First-principles data

Crystal & Space group & Theory & Remark & K$_0$ [GPa] \\
\hline
MgSmZn & P-62m & PET-OMat-S (machine-learned potential) & - & 49 \\
Cu$_2$ZrAs$_2$ & P-3m1 & MACE-MPA-0 (machine-learned potential) & - & 100 \\
Na$_2$KPO$_4$ & I-42m & DFT (PBEsol) & - & 49 \\
K$_2$CaZn$_2$Te$_4$ & C2/m & DFT (PBEsol) & - & 22 \\
CsRbNaAlH6 & F-43m & SevenNet-0 (machine-learned potential) & - & 23 \\
Rh$_2$AuZn$_3$ & Cmmm & SevenNet-l3i5 (machine-learned potential) & - & 153 \\
K$_2$CdSnO$_4$ & I-4 & MACE-MPA-0 (machine-learned potential) & doubtful: it relaxed to a cell whose proportions differ from the given one's by over 8% & 40 \\
Nb$_2$FePtSn$_2$ & I-42d & PET-OMat-S (machine-learned potential) & - & 167 \\
BaSrMg & F-43m & PET-MAD-S 1.6 (machine-learned potential) & - & 10 \\
GaSc$_4$InN$_6$ & P3m1 & DFT (PBEsol) & - & 208 \\
HfNi$_4$Au & F-43m & DFT (PBEsol) & - & 216 \\
NiAu$_4$Li & P4/mmm & SevenNet-l3i5 (machine-learned potential) & - & 105 \\
Pt5Rh & P4/mmm & PET-OMat-S (machine-learned potential) & - & 239 \\
Pb$_3$Sn$_2$Se$_4$Te & R3m & DFT (PBEsol) & - & 52 \\
HgAl4As4S & R3m & MACE-MPA-0 (machine-learned potential) & - & 72 \\
Mo$_2$Rh$_3$Ag$_3$ & Amm2 & DFT (PBEsol) & - & 198 \\
ZnNiP & F-43m & DFT (PBEsol) & - & 139 \\
RbMgP & P4/nmm & DFT (PBEsol) & - & 28 \\
ZrNiAs & P6$_3$/mmc & DFT (r2SCAN) & - & 163 \\
YZrBi & I4/mmm & hybrid DFT (HSE06) & - & 79 \\
TiMoSi2C4 & P3m1 & DFT (PBEsol) & - & 205 \\
SrLaPt$_2$Zn$_2$ & P-3m1 & DFT (PBEsol) & - & 72 \\
ScY$_2$AlO$_6$ & C2/m & MACE-MPA-0 (machine-learned potential) & - & 164 \\
BaSrZn$_2$In$_2$ & P-3m1 & PET-OMat-S (machine-learned potential) & - & 29 \\